compound & space group & method & result \\
\hline
Ag$_{5}$AuZn$_{6}$ & #65 & r²SCAN & NN Ag–Zn separation 2.70 angstrom; NN Au–Zn separation 2.70 angstrom \\
Na$_{3}$Sr$_{3}$Bi$_{2}$P & #189 & r2SCAN+rVV10 & magnitude of C$_{Q}$(Sr) 20.3 MHz; position of the highest-frequency peak in the strontium NQR spectrum 3.36 MHz; main component V$_{zz}$ of the EFG tensor at Bi -8.20 ×10²¹ V/m²; Bi-site field-gradient asymmetry parameter 0.00; magnitude of C$_{Q}$(Bi) 83.6 MHz; position of the highest-frequency peak in the bismuth NQR spectrum 13.9 MHz \\
C10H20I2N2O2Si2 & P21/c & r2SCAN+rVV10 & m*$_{DOS}$ (electrons) 19 mₑ; N$_{c}$ at room temperature 2e+21 cm^-3; spacing of the two lowest CBs 0.00 eV; m$_{dh}$* 26 mₑ; effective density of states at the valence band edge at room temperature 3.3e+21 cm^-3; energy offset between the first and second valence bands 0.00 eV \\
YScAsSe & #160 & r²SCAN & interband imaginary permittivity ε″ at 0.5 eV 0.00; interband imaginary permittivity ε″ at 0.75 eV 0.72; interband imaginary permittivity ε″ at 1 eV 5.5; interband imaginary permittivity ε″ at 1.25 eV 15; interband imaginary permittivity ε″ at 1.5 eV 10; interband imaginary permittivity ε″ at 2 eV 4.9 \\
Rb$_{2}$YbI$_{4}$ & #139 & r2SCAN+rVV10 & effective mass of electrons in the (001) plane 0.32 mₑ; electron m* (∥ c) 13 mₑ \\
LaMg$_{5}$Pt$_{2}$ & #71 & r²SCAN & volume per atom 21.8 Å³/atom \\
Ba$_{2}$NiRh$_{2}$ & #71 & r²SCAN & compression modulus 63 GPa \\
Ti$_{6}$Nb$_{2}$V & #12 & r²SCAN & formation energy 0.05 eV/atom \\